| compound | space group | case | method | remark | result |
|---|---|---|---|---|---|
| monoclinic hafnium dioxide | - | complex formed by a silicon dopant on a hafnium site and a niobium dopant on a hafnium site (SiHf–NbHf), total magnetic moment 0 μB for q = +1 and 1 μB for q = 0 | HISS | such values missed their lab check | vertical emission energy if radiative (electron capture at charge +1) 1.09 eV; vertical photoionization energy (electron release from charge 0) 3.13 eV |
| HfZrO4 | Pc | Si on Hf's site next to a vacancy of O, on the O site with 2 Hf + 1 Zr neighbours at a mean 2.11 Å, net spin 0 μB at charge 0 and 1 μB at charge -1, in a metastable form at charge -1 | DFT-HSE06 | it has rearranged away from the named sites; the host also self-traps holes; such energies were too low in their lab check | vertical emission energy if radiative (hole capture at charge -1) 4.18 eV |
| diamond cubic Si | Fd-3m | Ge on Si's site next to Se on Si's site, net spin 0 μB at charge +2 and 1 μB at charge +1 | DD-r2SCAN | such values missed their lab check | vertical emission energy if radiative (electron capture at charge +2) 0.63 eV; vertical photoionization energy (electron release from charge +1) 0.69 eV; vertical emission energy if radiative (hole capture at charge +1) 0.46 eV; vertical photoionization energy (hole release from charge +2) 0.52 eV |